formula & case & functional & remark & shortest distance from the molecule's Ru to an inhibitor's F [Å] & height of the precursor's Ru above the undisturbed layer's top heavy atom [Å] & net Bader charge of the adsorbed molecule [e] \\
\hline
bare Ru(0001) slab & RuO4 adsorbed on a full inhibitor layer of CF3COOH (bound by CF3COOH → C2O2F3* + ½ H2; 6.3 per nm²), less one molecule per cell,, 1.57 nm² cell & r2SCAN+rVV10 & it binds more strongly between the inhibitors & 3.36 & 2.2 & 0.00 \\